crystal  space group  method  magnetic moment [μ_B/atom]
cubic perovskite KCoF<sub>3</sub>  -  DFT (PBEsol)  0.00
CsAgCoF<sub>4</sub>  P2<sub>1</sub>/c, monoclinic  DFT (r2SCAN)  0.43